First-principles data

V2N (P-31m), K migration by the vacancy mechanism, on V's site, paired with a vacancy of V, rich limits set by the pure elements or spontaneous vacancies, ignoring other compounds; r2SCAN (remark: this method missed its lab check; diffusion in real samples may be far faster); E_a for diffusion, equilibrium c_v, V-rich 4.44 eV; E_a for diffusion, equilibrium c_v, N-rich 2.80 eV
amorphous Ga-Zn oxide (Ga:Zn = 1:2), Zn atom (bonded to 4 O; to 5 O without the defect; 3.89 Å from the defect) at an O vacancy (charge +2; the missing O was bonded to 1 Ga and 3 Zn; nearest metals Ga at 2.1 Å, Zn at 2.3 Å, Zn at 2.4 Å, Zn at 2.5 Å and Zn at 3.2 Å); HSE06 on r2SCAN geometries (remark: such values missed their lab check; a learned potential made the glass); QCC C_Q for Zn-67 -21.9 MHz
gas-phase dissociative ionization e⁻ + SbH(tBu)2 → Sb(tBu)2⁺ + H + 2 e⁻; ωB97M-V//ωB97X-D3(BJ) (remark: not checked against measurements); thermodynamic energy threshold E_thr at 0 K 9.80 eV
amorphous In-Zn oxide (In:Zn = 5:1), In atom (bonded to 6 O at 2.12 to 2.36 Å), defect-free, quenched sample 3; HSE06 on r2SCAN geometries (remark: such values missed their lab check, which had only other elements; a learned potential made the glass; the sign means little, as η is near 1); ¹¹⁵In quadrupole coupling C_Q (eQV_zz/h) 97 MHz
interstitial Li near the interface of HfO2/SiO2 on Si(001) (model 2), 2.3 Å into the amorphous SiO2 from interface 3, the second interface of SiO2 with HfO2, bonded to 2 O at charge +1; TASK (remark: one site in one model; shallow levels aren't counted); stable charge state throughout the Si band gap 1 e
H adsorbed on the Si-terminated (112) surface of tetragonal WSi₂ with 4.8 preadsorbed F atoms per nm², 1.24 nm² cell; rev-vdW-DF2 (remark: this method missed its lab check on clean surfaces); formation energy E_f with respect to gaseous H₂ -0.31 eV; adsorption energy difference from the bare surface (positive if weaker) 0.26 eV
bare GaN(101̄0) surface, ordered monolayer of the carboxylic acid C5H10O2 (R-COOH → RCOO* + H*, R = butyl, H* on a surface anion); r2SCAN+rVV10 on rev-vdW-DF2 geometries (remark: this kind of calculation missed its lab check); most favourable monolayer density in terms of energy per molecule (of 2.43, 3.04 and 4.06) 2.43 molecules/nm²
α-cristobalite SiO2(101) with 4.9 single silanols per nm², reaction Zr-O-H* + TiCl4 → Zr-O-TiCl3* + HCl (next cycle's ligand exchange; following O-H* + ZrCl4 → O-ZrCl3* + HCl and then O-ZrCl3* + H2O → O-ZrCl2(OH)* + HCl and then O-ZrCl2(OH)* + H2O → O-ZrCl(OH)2* + HCl and then O-ZrCl(OH)2* + H2O → O-Zr(OH)3* + HCl; the grafted Zr is bonded to one O and one OH of the surface), 1.63 nm² cell; RPBE//r2SCAN+rVV10 (remark: r2SCAN+rVV10 missed its lab check on barriers; other bonds change too); activation energy from the adsorbed state 1.10 eV; E_TS relative to the separated reactants 0.77 eV; reverse barrier from the adsorbed products 0.19 eV; overall kinetic barrier (largest E_later − E_earlier over all pairs of states, counting desorption) 1.10 eV
H-terminated 3C-SiC(001)-(2×1), reaction CH4(g) + H* → CH3* + H2(g) (exchange with a surface group; the two bonds swap partners) at a surface Si atom, 1.52 nm² cell; transition-state theory on rev-vdW-DF2//r2SCAN+rVV10 (remark: not checked against measurements); log10 r (r in s⁻¹ per free site), from the gas phase at 1 Torr and 1100 °C -8.0; log10 r (r in s⁻¹ per free site), from the gas phase at 1 Torr and 1350 °C -6.2; log10 r (r in s⁻¹ per free site), from the gas phase at 1 Torr and 1600 °C -4.8
c-boron nitride, substitutional Co on the B site (Co_B), charge +1, spin 1/2, about Cs symmetry, nucleus: N with 4 B at 1.54 to 1.57 Å, 3.97 Å from the atom with the most spin; HSE06; ¹⁴N isotropic hyperfine coupling constant 4.17 MHz; ¹⁴N anisotropic hyperfine constant b (A∥ = a + 2b) 0.91 MHz; e²Qq/h (¹⁴N) -0.30 MHz; asymmetry parameter η 0.44; site spin magnetisation (Voronoi-cell integration) 0.013 electrons; local s-channel spin population (PAW-sphere projection) 0.002 electrons
cubic Y2O3 (Ia-3), Cu on Y's site, on the Y site with 6 O neighbours at a mean 2.28 Å, net spin 1 μB at charge +1 and 2 μB at charge 0, in a metastable form at charge +1; r2SCAN (remark: may be a broken-symmetry spin state; such values missed their lab check); 1D effective phonon energy ħΩ, charge +1, +1/0 CCD 35 meV; reorganisation energy λ for q = 0, starting at the q = +1 equilibrium geometry 0.89 eV; Huang–Rhys S of the final charge state 0 after a vertical transition at the geometry of charge state +1 21; 1D effective phonon energy ħΩ, charge 0, +1/0 CCD 35 meV; FWHM at 0 K of the luminescence from electron capture by a centre of charge +1 0.51 eV
interstitial H atom in amorphous InGaSnZnO of composition In:Ga:Sn:Zn = 2:1:1:2, 145-atom sample no. 2, Fermi level at the conduction band minimum, against ½H2; HSE06 (relaxed in HSE06) (remark: a learned potential made the glass; not checked against measurements); defect formation energy at the lowest-energy site, q = +1 -1.05 eV; lowest formation energy over sites at charge -1, considering only hydride configurations at -1 1.34 eV; E_form at the most stable site (OH beside 2 trapped e⁻, q = -1) 0.37 eV
amorphous 1:2:1 indium-gallium-zinc oxide, nearest metal to an H on metal at interstitial H (charge -1); HSE06 ΔSCF on r2SCAN geometries (remark: not checked against measurements; a learned potential made the glass; without the cell's charged background, about 0.2 eV higher per unit of positive charge; most sites include a lasting rearrangement of the glass; most sites probably have a lower form); average Ga 2p chemical shift at 15 gallium sites from the mean gallium binding energy in the defect-free film -0.33 eV; Ga 2p CLS (min. of 15 Ga sites, site BE minus average Ga BE in the defect-free film) -0.79 eV; ΔBE(Ga 2p) relative to the Ga mean in the defect-free film (max of 15 Ga sites) 0.25 eV; mean core-level binding-energy shift ΔE_B of Ga 2p (7 sites bonded to 3 O and 1 H, zero at the Ga average of the defect-free film) -0.34 eV; mean core-level binding-energy shift ΔE_B of Ga 2p (8 sites bonded to 4 O and 1 H, zero at the Ga average of the defect-free film) -0.33 eV; average Zn 2p chemical shift at 12 zinc sites from the mean zinc binding energy in the defect-free film -0.06 eV
GaAl3P4 (P-43m), interstitial O, an ordered alloy; HSE06; closest oxygen–phosphorus distance, charge state 0 1.60 Å; closest oxygen–aluminum distance, charge state -2 1.84 Å
the reactant complex of the gas-phase ligand exchange WH2Cl4 + BH3 → WH3Cl3 + BH2Cl, singlet; ωB97X-D3(BJ); B–Cl distance (bond formed in the reaction) 3.02 Å; MBO of the B–Cl bond that forms in the reaction 0.00
reaction Rh(EtCp)(chd)* → Rh(cyclo[CH2CHCHCHCHCH])(EtCp)* + H* on Rh(211) precovered with 11.2 H per nm², 1.78 nm² cell, chd: 1,3-cyclohexadiene; rev-vdW-DF2 (remark: this method missed its lab check on clean surfaces' barriers; the barrier may be far too high, as the path may not begin at the reactant's lowest pose; only an estimate, as no saddle converged; further bonds break past the saddle); activation barrier relative to the adsorbed reactant 0.96 eV; transition-state energy referenced to the vapor-phase reactant -1.90 eV
m-zirconia, substitutional Nb on the Zr site neighboring a vacant O site (Nb_Zr–Va_O), charge 0, spin 1/2, on the O site with 4 Zr at a mean 2.21 Å, about C1 symmetry, nucleus: Zr with 7 O at 2.05 to 2.28 Å, 3.41 Å from the atom with the most spin; r2SCAN on HSE06 geometries (remark: hardly checked against measurements for such a metal; the isotropic part lacks core polarization; in a test radical the isotropic part was over 25% off the all-electron value); ⁹¹Zr anisotropic hyperfine coupling constant b (A∥ = a + 2b) -0.34 MHz
near-interface Ga vacancy in a pseudomorphic Al₀.₂₅Ga₀.₇₅N/GaN(0001) heterostructure, 1.0 Å into the Al0.25Ga0.75N from interface 2, the N face, (000-1), of GaN against Al0.25Ga0.75N, at a site bonded to 4 N; TASK (remark: one site in one model; the same calculation in HSE06 missed its lab check); thermodynamic charge-state transition energy (0/-1) from the valence band top of GaN 0.85 eV; thermodynamic charge-state transition energy (-1/-2) from the valence band top of GaN 1.23 eV; thermodynamic charge-state transition energy (-2/-3) from the valence band top of GaN 1.63 eV
reaction Si3H8* → SiH3SiH2* + SiH3* on Ni/Si-terminated NiSi(111) precovered with 1.9 (EtCp) per nm², 1.54 nm² cell; RPBE//rev-vdW-DF2 (remark: the barrier may be too high, as the path starts above the reactants' lowest state; the saddle has no imaginary mode on a rigid slab; an earlier saddle may be higher); reverse reaction barrier with respect to separately adsorbed products 2.34 eV; transition-state energy referenced to the vapor-phase reactant 1.39 eV
amorphous HfO2 and amorphous SiO2 between TiN(001) electrodes with 1.7 more O per nm², O atom (bonded to 2 Si at 1.61 to 1.65 Å with an angle of 144°; 2.7 Å from the defect's centre; 4.7 Å into the amorphous SiO2 from the electrode's outer plane) at N on O's site (2.1 Å into the amorphous SiO2 from the electrode's outer plane) in a stack; LAK ΔSCF on r2SCAN geometries (remark: atoms' shifts narrowly missed their lab check; one small model of the interface; the stack has a lower, rebuilt form); O 1s core-level shift (CLS) referenced to the same atom in the defect-free cell -0.42 eV
SiBrI* → SiI* + Br* on the Si/Ti-terminated C54-TiSi₂(131) surface (lattice parameters a < b < c); RPBE//rev-vdW-DF2 (remark: not checked against measurements; a bond is so stretched that an adsorbate may be little more than its pieces); ΔE_r (each adsorbed species calculated separately) -0.59 eV
rutile-structured TiO₂ with Ti-site co-substitution of 1 Nd and 1 Ta per 16-f.u. supercell, lowest arrangement found, stress-free, space group Cm, the ideal rutile cell's axes a ≤ b; LDA (remark: the same calculation in PBEsol on the r2SCAN+rVV10 structure missed its lab check; the rutile cell is partly reconstructed; the rutile cell can't hold a distortion that may lower it); a-axis high-frequency permittivity ε_∞ 7.06; ion-clamped dielectric constant along b 7.06; optical dielectric constant along the c axis 8.17
gas-phase formation of Sn(CH₃)₃Cl and Al(CH₃)Cl₂ from Sn(CH₃)₄ and AlCl₃ via ligand exchange; CCSD(T)//ωB97X-D3(BJ) (remark: not checked against measurements); 298 K reaction enthalpy 15.8 kJ mol⁻¹
vapor-phase abstraction reaction of Nb(CH₃O)₅ with oxygen atoms producing Nb(CH₃O)₄(HCHO) and OH; ωB97M-V//ωB97X-D3(BJ) (remark: this method missed its lab check on transition metals' reaction enthalpies); 298 K reaction enthalpy -43.1 kJ mol⁻¹; Gibbs free energy change for the reaction at 100 °C and 1 bar -55.2 kJ mol⁻¹; Gibbs free energy change for the reaction at 200 °C and 1 bar -58.7 kJ mol⁻¹; Gibbs free energy change for the reaction at 300 °C and 1 bar -62.3 kJ mol⁻¹; Gibbs free energy change for the reaction at 400 °C and 1 bar -66.1 kJ mol⁻¹
O-site-doped In₂O₃ (Ia-3) with [Br]/([Br] + [O]) = 2.08% (9.5×10²⁰ cm⁻³), periodic array of neutral dopants, at the undoped r2SCAN lattice, no spin-orbit coupling; TASK on r2SCAN geometries (remark: the same calculation in HSE06 missed its lab check); E_F − E_V 3.748 eV; doping-induced increase in optical bandgap 1.094 eV; electron Drude effective mass 0.398 m_0; bare plasma energy 1.82 eV
zinc-blende gallium phosphide, substitutional Si on the Ga site neighboring a vacant P site (Si_Ga–Va_P), charge +1, spin 1/2, about Cs symmetry, nucleus: P with 4 Ga at 2.35 to 2.38 Å, 5.89 Å from the atom with the most spin, mean of 2 alike; PBEsol on HSE06 geometries (remark: this charge is never the stable one; the isotropic part lacks core polarization; in a test radical the isotropic part was over 25% off the all-electron value); ³¹P Fermi contact hyperfine constant 76.4 MHz; dipolar ³¹P hyperfine coupling T (A∥ = A_iso + 2T) 13.6 MHz
H-terminated Si(110) (one H per surface Si atom), ordered monolayer of the alkyne C8H6 (Si-H* + R-C≡CH → Si-CH=CHR*, R = phenyl); BEEF-vdW on rev-vdW-DF2 geometries (remark: not checked against measurements; a small difference, which magnifies errors); reaction energy ΔE_r per molecule inserted into the monolayer (from 3.19 to 4.79 molecules/nm², negative if downhill) -1.9 eV
intermediate minimum on the potential energy surface for the gas-phase ligand exchange MoO₂I₂ + BCl₃ → MoO₂ClI + BCl₂I, singlet, with both the old and the new bonds; PW6B95-D3(BJ)//ωB97X-D3(BJ) (remark: not checked against measurements); ΔH_298 with respect to the isolated reactants 43.0 kJ mol⁻¹
clean (010) surface of β-Ga₂O₃, O atom (in ClMoO2; bonded to Mo) of reacted MoO2Cl2 (split into ClMoO2 (on Ga and O) and Cl (on Ga)), coverage 0.73 per nm²; r2SCAN+rVV10 (remark: the surface is metastable, as it has a lower form; other products may be lower); length of the O–Mo bond 1.67 Å; vertical offset Δz from the highest non-H atom of the pre-adsorption surface 3.2 Å
theta-Al2O3 (C2/m), F on O's site next to interstitial H, charge -1, spin 1/2, on the O site with 3 Al at a mean 1.83 Å, about C1 symmetry, nucleus: Al with 6 O at 1.79 to 2.03 Å, 3.24 Å from the atom with the most spin; PBEsol on HSE06 geometries (remark: this charge is never the stable one; the isotropic part lacks core polarization); isotropic hyperfine parameter a for ²⁷Al 83.2 MHz; axial part b of the aluminum-27 hyperfine interaction (A∥ = A_iso + 2b) 2.18 MHz
cadmium telluride (F4̄3m, cubic), in shear on (110) along [001], other stresses relaxed; r2SCAN (remark: past the peak, where the crystal may have given way); ΔV/V_0 at shear strain γ = 25.8% -12.4 %
m-hafnium oxide, substitutional In on the Hf site neighboring substitutional S on the O site (In_Hf–S_O), charge -1, on the O site with 3 Hf at 2.04 to 2.14 Å, atom: S with 1 In at 2.32 Å, 4 Hf at 2.41 to 3.10 Å and 6 O at 2.71 to 2.93 Å, part of the defect; HSE06 ΔSCF on r2SCAN geometries (remark: such values missed their lab check, which had only other elements); S 2p BE shift referenced to the sulfur-on-oxygen defect with charge 0 -0.04 eV